Computed values

With MACE-MPA-0 (machine-learned potential), we obtain for CoRu3NbTi3 in Amm2, no. 38 a bulk modulus of 203 GPa.